DFT results

Q: What does r²SCAN on HSE06 geometries give for the beryllium–oxygen complex (Be_Ga–O_As) in ZB GaAs (charge -1, spin 1/2, about Cs symmetry, nucleus: As with 4 Ga at 2.44 to 2.46 Å, 2.46 Å from the atom with the most spin, mean of 2 alike) (remark: this charge is never the stable one; the isotropic part lacks core polarization; in a test radical the isotropic part was over 25% off the all-electron value)?
A: The ⁷⁵As isotropic hfcc is 93.5 MHz and the b(⁷⁵As) (anisotropic hf term, A∥ = a + 2b) is 14.3 MHz.